First-principles data

According to DFT-PBE, A15 Cr3Si has a density of states within about 0.2 eV of the Fermi level of 0.706 states/eV per atom.